DFT results

## ZrTi2SnC (P4/mmm)
r²SCAN results
product of resistivity and electron mean free path along the least favourable axis: 51.6 ×10⁻¹⁶ Ω m²

## Na5Ni2C2O14P2 (Pm, no. 6)
r2SCAN+U results
volume per atom: 11.7 Å^3/atom

## Bi4Y3La (Cmmm, no. 65)
r2SCAN+rVV10 results
total DOS at the Fermi energy calculated with SOC: 0.15 per eV per atom

## Ag2Mg4Ba (R-3m, no. 166)
r²SCAN results
ωp: 4.89 eV
rms Fermi velocity ⟨v_F²⟩^(1/2): 6.83 ×10⁵ m/s
figure of merit ρ0λ: 15.8 ×10⁻¹⁶ Ω m²
ħω_p,min: 2.71 eV
maximum plasma frequency: 5.68 eV
product of resistivity and electron mean free path along the most favourable axis: 12.0 ×10⁻¹⁶ Ω m²

## AgIr4Sc5 (P4/mmm, no. 123)
r²SCAN results
CIELAB lightness: 77
CIELAB red-green coordinate a*: 4
CIE b*: 21
chroma in the CIE L*a*b* colour space: 22

## InTaO4 (indium orthotantalate) (Pnc2, no. 30)
r2SCAN + SOC results
energy separation of the spin-split valence bands: 1 meV
SOC-induced conduction-band spin splitting: 63 meV
conduction-band spin-splitting constant α: 0.30 eV Å

## C21H15NS2 (P-1)
r2SCAN+rVV10 results
volume per atom: 10.3 Å^3/atom

## Au6In3Al (P21/m)
r²SCAN results
nearest-neighbour bond length d(Au–Al): 2.58 angstrom
nearest-neighbour bond length d(Au–In): 2.77 angstrom

## Mg5Au2Zn (Pbam)
r²SCAN results
electric field gradient Vzz at Zn: -2.87 ×10²¹ V/m²
η of the EFG at Zn: 0.92
magnitude of the Zn quadrupole coupling constant: 8.46 MHz
highest nuclear quadrupole resonance frequency of zinc: 2.27 MHz

## InScSe3 (Cmc21, no. 36)
GW (G0W0 from r2SCAN) results
theoretical band-gap energy: 1.71 eV

## NpSc3Tl4Te8 (R-3m, no. 166)
r2SCAN+rVV10 results
mean Tl Bader volume: 31.5 Å³
mean Sc Bader volume: 12.3 Å³
mean Np Bader volume: 23.2 Å³
mean Te Bader volume: 41.3 Å³

## Li4MnPtO6 (C2)
HSE06 results
theoretical direct band gap: 3.31 eV
theoretical E_gap with SO coupling: 3.04 eV